Calculated properties

The band of the O-H stretch of hydrogen-bonded OH bonded to Si (one mode per cell) at the reacting site after the step O-HfCl2(OH)* + H2O → O-HfCl(OH)2* + HCl (earlier: HfCl4 binds at O-H and loses Cl as HCl, then H2O replaces the grafted group's Cl with OH, releasing HCl) on α-cristobalite SiO2(101) with 4.9 single silanols per nm² (1.6 nm² cell) was studied in r²SCAN+rVV10 (remark: the product may have lower forms), where its mean bond distance of the stretching bonds equals 0.982 angstrom, its Cartesian interatomic force constant along the bond equals 39.8 eV/Å² and its d(H···O) equals 1.74 angstrom.
The band of the antisymmetric Ru-C stretch of CH bonded to two C and Ru (mixed with the skeletal bend at CH bonded to two C and Ru; one mode per cell) at the reacting site after the step Ru(chd)(CO)3 → Ru(chd)(CO)2* + CO (chd = 1,3-cyclohexadiene) on β-phase Si3N4 (0001) surface with areal densities of 6.0 NH2/nm² and 6.0 NH/nm² (1.5 nm² cell) was studied in r²SCAN+rVV10 (remark: the product may have lower forms), where its mean bond distance of the stretching bonds equals 2.200 angstrom, its Cartesian interatomic force constant along the bond equals 4.8 eV/Å² and its band composition (share of the assigned motion) equals 52 %.